Task: estimate the DFT (PBEsol) result for Hf8InGa3C4 in Imm2.
Answer: theoretical bandgap energy 0.00 eV

Q: What does HSE06 hybrid DFT give for the (110) face of Ta5Mo4Co in No. 123 (6.8 Å film)?
A: The theoretical bandgap energy is 0.00 eV.

Task: estimate the DFT (PBEsol) result for the (100) face of Ba4As2O in No. 107 (5.1 Å film).
Answer: theoretical bandgap energy 0.81 eV

Task: estimate the DFT (PBEsol) result for the (100) surface of Au3Ge2 in P-1 (9.8 Å film).
Answer: theoretical bandgap energy 0.00 eV